Computed values

A surface Hf atom (bonded to 6 O and H; 0.8 Å below the adsorbate-free surface's top heavy atom; one of 2 alike) beside reacted trisilylamine (split into SiH3 (on O) and H6NSi2 (on Hf)) on bare monoclinic HfO2(-111) (coverage 0.76 per nm²) was studied in HSE06 ΔSCF on r²SCAN+rVV10 geometries (remark: its lab check passed, but had no case like this; other products may be lower; less sure for a transition metal in a compound), where its Hf 4f7/2 BE shift from the substrate signal equals -0.14 eV.